Computed values

| Compound | Case | Theory | Remark | Result |
|---|---|---|---|---|
| underdense amorphous InGaZnO4 of density 4.75 g/cm³ | O atom (of those within 4 Å) whose 1s level changes most at an O vacancy (charge +2) | r²SCAN with half a core hole | such values missed their lab check; a learned potential made the glass; some sites aren't minima in HSE06; some sites include a lasting rearrangement of the glass | O K-edge onset shift relative to the same atom without the defect, averaged over the 3 sites bonded to 3 In and 1 Zn -0.59 eV; O K-edge onset shift relative to the same atom without the defect, averaged over the 6 sites bonded to 1 In and 2 Ga -0.51 eV; shift of the O K-edge absorption onset relative to the same atom without the defect, mean over the 5 sites bonded to 1 In, 1 Ga and 1 Zn 0.15 eV; average shift in the center of gravity of the O K-edge absorption spectrum relative to the same atom without the defect (36 sites) -0.13 eV; change in centroid energy of an atom's O K-edge absorption on introducing the defect, lowest of 36 sites -0.76 eV; shift in the center of gravity of the O K-edge absorption spectrum relative to the same atom in the defect-free structure, highest value among 36 sites 0.37 eV |
| amorphous Ga-Zn oxide (Ga:Zn = 5:1) | O atom (neighbours Ga at 1.78 Å (which has 4 O), Zn at 1.95 Å (5 O), Zn at 1.97 Å (4 O); 3.54 Å from the defect) at an O vacancy (charge 0; the missing O was bonded to 3 Ga and 1 Zn; nearest metals Ga at 1.6 Å, Ga at 1.8 Å, Ga at 2.1 Å, Zn at 2.7 Å and Ga at 3.5 Å) | r²SCAN with a full core hole | such values missed their lab check; a learned potential made the glass | O K-edge NEXAFS onset shift referenced to the same atom without the defect -0.10 eV; centre-of-gravity shift of the O K-edge absorption spectrum with respect to the same atom in the defect-free cell 0.01 eV |